First-principles data

DFT-PBEsol gives monoclinic Fe2Pt2Ni3 intermetallic (#12) an E_f of -0.1 eV per atom. DFT (LDA) gives monoclinic Hg2Zn8S2Te5Se3 (#5) an E_f of -0.5 eV per atom. DFT-r2SCAN predicts that monoclinic Mg2Ga2Al3 intermetallic (#12) has an E_f of -0.1 eV per atom. SevenNet-l3i5 (machine-learned potential) gives Y2NiSi2 (C2/m) an E_f of -0.8 eV per atom. optB88-vdW predicts that monoclinic lithium barium zirconium sulfide (Li2Ba2ZrS5) (#12) (remark: doubtful: it includes the strain energy of another functional's geometry) has an E_f of -2.0 eV per atom. SOGGA11 gives Zr4Zn2In5 (P2/m) an E_f of -0.3 eV per atom. LAK predicts that ScBi3Se4TeS (Cm) (remark: doubtful: it includes the strain energy of another functional's geometry) has an E_f of -0.6 eV per atom. DFT-HSE06 predicts that Na2SrCoO4 (I-4) has an E_f of -1.7 eV per atom. optB86b-vdW predicts that A15 Cr3Pt (Pm-3n) (remark: doubtful: it includes the strain energy of another functional's geometry) has an E_f of 0.0 eV per atom. SevenNet-0 (machine-learned potential) predicts that tetragonal ZrNbGa intermetallic (#139) has an E_f of -0.4 eV per atom. DFT-PBEsol gives tetragonal lead magnesium selenide (Pb4MgSe5) (#79) an E_f of -0.7 eV per atom. rVV10 predicts that trigonal lithium palladium iodide (Li2PdI6) (#162) has an E_f of -1.0 eV per atom. DFT (LDA) predicts that trigonal LaNiO6I (#149) (remark: doubtful: it includes the strain energy of another functional's geometry) has an E_f of -1.4 eV per atom. DFT (LDA) gives Hg2Zn5S6Se (Cm) (remark: doubtful: it includes the strain energy of another functional's geometry) an E_f of -0.7 eV per atom. r2SCAN-L gives tetragonal titanium vanadium nitride (TiV2N) (#129) (remark: doubtful: it includes the strain energy of another functional's geometry) an E_f of -1.0 eV per atom. DFT-r2SCAN gives tetragonal titanium palladium aluminum antimonide (Ti2Pd2AlSb) (#122) an E_f of -0.7 eV per atom.